DFT results

With PBEsol, we obtain for the (100) face of WMo₁₀ (No. 12) (14.3 Å thick) a work function Φ of 4.40 eV.

With PBEsol, we obtain for the (100) face of CaNi₄Sb₂ (No. 136) (3.8 Å thick) a work function Φ of 4.50 eV.

Calculations on the (110) face of ScNiCu (No. 107) (6.8 Å thick) with HSE06 yield a work function Φ of 3.54 eV.

Calculations on the (101) face of Ta₄Ir (No. 87) (9.0 Å thick) with HLE17 yield a work function Φ of 3.97 eV.